Simulation summary

Formula; Functional; Remark; ΔE of reaction with adsorbates at infinite separation [eV]
the reaction SiBrN(CH3)2* → N(CH3)2* + SiBr* on Si-terminated C49-TiSi2(021) (axes a < c < b); rev-vdW-DF2; not checked against measurements; -0.42
step from cyclo[CH(O)CHCHCH2CHCH]* and O* (initial state) to cyclo[CH(O)CHCHCHCHCH]* and OH* (final state) on the Ir(100) facet; RPBE//rev-vdW-DF2; not checked against measurements; -0.25